hafnium ditelluride (HfTe2) (P-3m1, No. 164), sheet, 2 layers thick by PBE+D3(BJ) -> cleavage energy 0.54 J m⁻²